DFT results

Stillinger-Weber (force field) run on HgCdSSe [P63mc] finished: average volume per atom = 26.4 Å³/atom
PBEsol run on Hf2N4Ti3 [P-3m1] finished: average volume per atom = 11.2 Å³/atom